compound; symmetry; system; method; remark; result
two-atom system of uncharged He and Na in free space; -; most stable electronic state found; scalar-relativistic r²SCAN; -; "HOMO energy at 0.05 Å -3.72 eV; HOMO energy at 0.07 Å -3.92 eV; HOMO energy at 0.1 Å -4.11 eV; HOMO energy at 0.125 Å -4.14 eV; HOMO energy at 0.15 Å -4.08 eV; HOMO energy at 0.2 Å -3.89 eV"
MoOF3(ads) on Mo(110); -; -; rev-vdW-DF2; -; "shortest bond from adsorbate Mo to surface Mo 2.53 angstrom; shortest F–Mo bond length between adsorbate and surface 2.16 angstrom; shortest O–Mo bond length between adsorbate and surface 1.97 angstrom; r_max(Mo–F), adsorbate-internal bonds 2.04 angstrom; intramolecular Mo–O bond length of the adsorbed species 1.85 angstrom"
amorphous In-Ga-Zn oxide (In:Ga:Zn = 1:2:1); -; "O atom (bonded to 2 Ga and 1 Zn; to 2 Ga and 2 Zn without the defect; 3.64 Å from the defect) at an O vacancy holding two H (charge 0; as two H on metals; the missing O was bonded to 1 In, 2 Ga and 1 Zn; nearest metals Ga at 1.8 Å, Ga at 2.1 Å, In at 2.1 Å, Zn at 2.6 Å and Zn at 3.6 Å)"; r2SCAN; "such values missed their lab check; a learned potential made the glass"; "nuclear quadrupole coupling constant C_Q of ¹⁷O 3.64 MHz; η (EFG) 0.55"
process e⁻ + MnO(OH)2 → MnO(OH)⁻ + OH (DEA, gas phase); -; -; ωB97M-V//ωB97X-D3(BJ); "not checked against measurements; the double hybrid and the other functionals disagree"; thermodynamic energy threshold E_thr at 0 K 1.17 eV
gas-phase negative ion formation via e⁻ + SnHI → SnI + H⁻; -; -; CCSD(T)//ωB97X-D3(BJ); not checked against measurements; thermodynamic energy threshold E_thr at 0 K 1.75 eV
P42/nmc tetragonal Hf0.5Zr0.5O2, Ca on 9.38% of cation sites, compensating O vacancies on 4.69% of O sites; -; unstressed, disorder represented by a single Zr15Hf14Ca3O61 quasirandom cell; LDA; "not checked against measurements; the tetragonal cell is distorted, and is tetragonal only on average; nearer to cubic than to tetragonal"; "shortest lattice parameter of the pseudocubic cell 5.054 angstrom; second-longest pseudocubic lattice parameter 5.068 angstrom; longest pseudocubic lattice constant 5.076 angstrom"
C2H2 adsorbed on α-cristobalite SiO2(101) with 2.4 OSiMe3 and 2.4 OH per nm²; -; coverage 0.61 per nm², intact; r²SCAN+rVV10; "one of several forms of this termination; at best metastable, as a reacted form is lower in r2SCAN+rVV10"; "energy cost of deforming the surface to its adsorbed geometry 0.09 eV; adsorbate deformation energy 0.00 eV; adsorbate-slab interaction energy, excluding deformation energies -0.44 eV; E_ads,nl (nonlocal dispersion part of the adsorption energy) -0.18 eV; change in zero-point vibrational energy on adsorption 0.04 eV; highest-frequency harmonic mode of the adsorbate 3480 cm⁻¹"
cyclo[CH2CH2CH2CH2CH2CH2](a) → cyclo[CH2CH2CH2CH2CH2CH](a) + H(a) step on a Mo3Si(110) slab with Si termination; -; -; harmonic transition-state theory on RPBE//rev-vdW-DF2; "the barrier may be too low, as DFT didn't follow the whole path; the reactant is unbound in this method, so this means little"; "log10 of the rate constant of the forward reaction in s⁻¹ at 200 °C -3.4; log10 of the rate constant of the forward reaction in s⁻¹ at 300 °C -0.7; log10 of the rate constant of the forward reaction in s⁻¹ at 400 °C 1.2"
magnesium monoxide; Fm-3m, #225; Pt_{i}; HSE06; "a lower state may be missing; a further charge may be stable; this method missed its lab check"; lowest stable net charge 0.00 e
aluminium; Fm-3m, #225; tensile axis [100], superimposed isotropic tension held at 2 GPa, remaining stresses relaxed, with the hydrostatically expanded crystal as the stress and strain reference; r2SCAN; -; "interatomic distance for the most elongated Al–Al neighbor pair under 12.5% tensile strain 2.989 angstrom; interatomic distance for the most elongated Al–Al neighbor pair under 15% tensile strain 3.023 angstrom; interatomic distance for the most elongated Al–Al neighbor pair under 17.5% tensile strain 3.058 angstrom"
β-trisilicon tetranitride; -; B_{Si}-C_{N}, charge state +2, at the N site with 3 Si neighbors at 1.73 Å; r2SCAN; -; "N Bader charge (one atom, 3.7 Å from the defect center) -2.30 e; N Bader charge (one atom, 3.8 Å from the defect center) -2.25 e; N Bader charge (one atom, 4.2 Å from the defect center) -2.29 e"
indium zinc oxide (amorphous, 1 In per 5 Zn); -; "O atom (bonded to 1 In and 3 Zn; to 1 In and 4 Zn without the defect; 2.55 Å from the defect) at an O vacancy (charge +2; the missing O was bonded to 2 In and 2 Zn; nearest metals In at 1.8 Å, Zn at 2.2 Å, Zn at 2.5 Å, In at 2.9 Å and Zn at 3.2 Å)"; LAK on r²SCAN geometries; "such values missed their lab check; a learned potential made the glass"; nuclear quadrupole coupling constant C_Q of ¹⁷O -3.27 MHz
one Pd atom on a free-standing octahedral (1T) ZrS2 monolayer missing one S atom from its upper face; -; -; r²SCAN+rVV10; not checked against measurements; "Eb(top→bottom) through the sheet, referenced to the landing site 2.09 eV; penetration barrier from below, relative to the landing site 1.37 eV"
indium gallium oxide (amorphous, 1 In per 5 Ga); -; "In atom (neighbours O at 2.09, 2.15, 2.33 and 2.44 Å; nearest metal Ga at 2.85 Å; 3.11 Å from the defect) with the most spin in its sphere at an O vacancy holding one H (charge 0; as H on metal; the missing O was bonded to 3 Ga; nearest metals Ga at 1.7 Å, Ga at 1.9 Å, Ga at 2.2 Å, In at 3.1 Å and Ga at 3.4 Å)"; r2SCAN; "a learned potential made the glass; this form is never the stable one in HSE06"; "local s spin magnetization inside the PAW sphere 0.199 electrons; l = 1 projected spin population in the atom's PAW augmentation sphere 0.071 electrons; d spin density integrated over the atom's PAW sphere 0.001 electrons"
Si (Fd-3m) doped with 1.56 at.% substitutional Ga (7.7×10²⁰ cm⁻³); -; without spin-orbit coupling, periodic arrangement of neutral dopant atoms, undoped bulk r2SCAN cell dimensions; r2SCAN; the same calculation in HSE06 missed its lab check; computed doping-induced band gap change between the host-like band edges -0.070 eV
normal spinel magnesium aluminium oxide; -; In_{Al}, each chemical potential set to the energy per atom of the pure element; rev-vdW-DF2 with HSE06 band edges; not checked against measurements; "defect formation energy at mid-gap 4.92 eV; favored charge state for the Fermi level at the gap center 0.00 e"
monoclinic HfO2; P21/c; C on O's site next to interstitial H, charge +1, on the O site with 3 Hf at 2.04 to 2.14 Å, atom: O with 1 C at 1.53 Å and 3 Hf at 2.15 to 2.21 Å, 1.5 Å from the defect; r2SCAN; -; "ground-state partial charge on oxygen from Bader analysis -1.18 e; change in O Bader charge relative to the perfect crystal 0.11 e"
4H-carborundum; -; Mo_{Si}, 4H polytype, charge +2, on the Si site with 4 C at 1.89 to 1.90 Å, atom: C with 3 Si at 1.93 to 1.94 Å and 1 Mo at 1.94 Å, 1.9 Å from the defect; HSE06 ΔSCF on r²SCAN geometries; such values missed their lab check; "carbon 1s core-electron binding energy minus its value at the same site in the defect-free lattice 1.36 eV; C 1s core-level shift with respect to the site-averaged pristine bulk value 1.34 eV"
gaseous SiMe3(iBu); -; name: isobutyltrimethylsilane; ωB97X-D3(BJ); -; E_ZPE 6.383 eV
amorphous Al2O3 with 7.2 OH per nm²; -; "reaction BuCCH → C6H9* + H* (by C-H scission; BuCCH = 1-hexyne), 1.11 nm² cell"; HSE06-D3(BJ)//r²SCAN+rVV10; "not checked against measurements; one patch of a glass that a learned potential made; the slab has a lower form"; adsorbed-product state energy with respect to the isolated reactants -0.24 eV
the aqueous cleavage of the Sb-O bond of Sb(OH)2-OSb(OH)2 (a cluster model of the native oxide of a III-V compound of Sb) by HF; -; 3 further explicit waters, etchant at 1 mol/L, associative path; ωB97M-V/SMD//B3LYP-D4; this method missed its lab check; "G(reactant complex) − G(separated reactants) at 25 °C 17.3 kJ mol⁻¹; ΔG(INT1, adduct) at 25 °C relative to separated reactants 28.5 kJ mol⁻¹; relative Gibbs energy of TS2 (2 H transfers, 25 °C, separated reactants = 0) 38.8 kJ mol⁻¹; G(INT2, adduct) − G(separated reactants) at 25 °C 2.0 kJ mol⁻¹; relative free energy of the product complex (PC) at 25 °C, with the sum of the isolated reactants set to zero 3.0 kJ mol⁻¹"
F substituting for one W atom in the first layer of the W(110) surface; -; F moves off-site on relaxation; rev-vdW-DF2; metastable, as the impurity lies lower away from the site; "z(F) − z(top atoms of clean surface) 1.28 angstrom; shift of F from its lattice site 1.95 angstrom; minimum F–W interatomic distance 2.13 angstrom; net Bader charge of F -0.72 e; maximum host-atom displacement Δr_max 0.10 angstrom"
reaction Ti(HBr)N* → TiN* + HBr* on N/Ti-terminated TiN(100); -; -; harmonic transition-state theory on r²SCAN+rVV10//rev-vdW-DF2; "the same calculation in rev-vdW-DF2 missed its lab check on barriers; freeing the products takes more than this barrier; only an estimate, as no saddle converged; a reactant or product has no intact minimum"; "log10 of the rate constant of the forward reaction in s⁻¹ at 200 °C 10.0; log10 of the rate constant of the forward reaction in s⁻¹ at 300 °C 10.4; log10 of the rate constant of the forward reaction in s⁻¹ at 400 °C 10.7"
beta-Ga2O3; C2/m; substitutional Tc on the Ga site, Ga site with 6 O ligands, mean bond length 2.00 Å, net spin moment 2 μB when the charge is +2 and 3 μB when it is +1; HSE06; such energies were too low in their lab check; vertical emission energy for radiative capture of an electron by the defect in charge state +2 2.34 eV